Simulation summary

We ran HSEsol on the (0 1 0) surface plane of Hg2Zn3Te5 (Cm) (4.4 Å film) (remark: doubtful: the step to a band edge, which was taken from another method's bands, may not hold here) and found that its calculated electronic band gap is 2.50 eV.